Calculated properties

With r2SCAN ΔSCF on r2SCAN+rVV10 geometries, we obtain for a W atom (bonded to 5 Cl, and to N and 2 Ta of the surface) of intact adsorbed WCl5 on bare cubic TaN(100), distorted (coverage 0.65 per nm²) (remark: not checked against measurements; the thin slab distorts; the surface is metastable, as it has a lower form; the slab is probably too thin, so it may be 0.4 eV off; less sure for a transition metal in a compound) a XPS chemical shift of W 4f7/2 vs. W bonded to 6 F in WF6(g) (adsorbate-free surface work function added) of -10.61 eV, a tungsten 4f7/2 chemical shift (initial-state part, relative to tungsten bonded to 6 F in WF6 vapour, after adding the work function of the surface without adsorbates) of -6.24 eV and a final-state (FS) term of the W 4f7/2 CLS (ref. W bound to 6 F in WF6 gas, adsorbate-free surface WF added) of -4.37 eV.